With r²SCAN+rVV10 on rev-vdW-DF2 geometries, we obtain for an ordered monolayer of the thiol C11H24S (R-SH → RS* + ½ H2, R = undecyl) on pristine Co(0001) (4.76 molecules/nm², 1 per cell) (remark: not checked against measurements; uncertain by about 0.2 μB) a m_spin(coated FM slab) − m_spin(uncoated FM slab) of 0.0 μB per molecule.